| Compound | Space group | Case | Theory | Shortest nearest-neighbor distance [Å] |
|---|---|---|---|---|
| monoclinic VW3Ge2Si6 | C2/m | - | DFT (PBEsol) | 2.577 |
| monoclinic Al2AsN | Cm | - | r2SCAN meta-GGA | 1.886 |
| monoclinic Mg2Zn | C2/c | - | DFT (PBE) | 2.919 |
| YScO3 | P21/m | - | r2SCAN meta-GGA | 2.015 |
| hexagonal SnSe2 | P6222 | (10-11) face, 10.1 Å film | DFT (PBE) | 2.397 |
| monoclinic Ge2BiSbTe5 | Cm | - | DFT (PBE) | 2.756 |
| monoclinic Mg3Zn2HgO6 | C2 | - | DFT (PBEsol) | 1.968 |
| monoclinic HfO2 | P21/c | - | DFT (PBE) | 2.052 |
| monoclinic InGaAlAs3 | Cm | - | DFT (PBE) | 2.478 |
| monoclinic CoPdGeSi | P21 | - | DFT (PBEsol) | 2.392 |
| monoclinic TaW2Si6 | C2/m | - | r2SCAN meta-GGA | 2.616 |
| monoclinic Li3Al2GaO6 | C2/m | - | DFT (PBEsol) | 1.924 |
| Sn3Te2 | P21/m | - | DFT (PBE) | 3.058 |
| monoclinic Ni3Sn4 | C2/m | - | DFT (PBE) | 2.551 |
| monoclinic KO3Cl | - | - | r2SCAN meta-GGA | 1.491 |
| NiAgCu2 | P21/m | - | DFT (PBEsol) | 2.460 |